DFT results

When a freestanding (111)-oriented cubic Fm-3m HfO2 thin film with a thickness of 2 cation layers (without adsorbed species) is calculated with one-shot HSE06 on r²SCAN+rVV10 orbitals and geometries (remark: this method missed its lab check; the k-mesh can miss a band edge), the ionisation energy (from the bulk band edge, mean of both faces) is 7.71 eV.

We ran r²SCAN+rVV10 on a slab model of the monoclinic ZrO2 (011) surface (P21/c, free-standing, 8 cation layers) (HCl uptake: 1 per 38 Å² per face) (remark: the same calculation in HSE06 missed its lab check; sensitive to the arrangement of H; the k-mesh can miss a band edge) and found that its ionisation energy (from the bulk band edge, mean of both faces) is 8.00 eV.

When a free-standing (100) film of 6 cation layers cut from polar orthorhombic (Pca21) Hf0.5Zr0.5O2 (polar axis c, Hf and Zr in alternate planes, with 2 × (O replaced by NH) on each face per 26 Å² cell) is calculated with r²SCAN+rVV10 (remark: not checked against measurements; sensitive to the arrangement of H; the k-mesh can miss a band edge), the ionisation energy (polarization's positive face) is 5.29 eV, the ionisation energy (polarization's negative face) is 5.46 eV, the electron affinity (polarization's positive face) is 2.11 eV, the electron affinity (polarization's negative face) is 2.28 eV and the calculated band gap (counting any surface states) is 3.18 eV.